At the DFT-r2SCAN level, Si_Ga-Zn_Ga in α-gallium mononitride (charge 0, C1 symmetry, local vibrational mode: the 6th highest of 8, in a phonon gap) shows a fraction of the mode's kinetic energy localized on the defect's Si atom of 0.42, a squared amplitude of the normalised mass-weighted eigenvector on one N atom at a distance of 1.78 Å from the defect Si of 0.10, a squared amplitude of the normalised mass-weighted eigenvector on one N atom at a distance of 1.74 Å from the defect Si of 0.08, a mode kinetic energy fraction on N at 1.79 Å from the defect Si atom (higher value of 2 such neighbors) of 0.07, a fractional contribution to the mode kinetic energy from a Ga atom in the neighbourhood of the defect of 0.06 and a proportion of the vibrational mode's kinetic energy carried by an N neighbour 1.79 Å away from the Si of the defect (lesser share of 2 such neighbours) of 0.05.